First-principles data

| Formula | Space group | Case | Theory | net atomic charge of Re from Bader analysis, defect charge state +1 [e] | net atomic charge of Re from Bader analysis, defect charge state 0 [e] |
|---|---|---|---|---|---|
| tetragonal GaAlSb2 | P-4m2 | point defect Re_Ga, an ordered alloy | r2SCAN+rVV10 | 0.03 | -0.02 |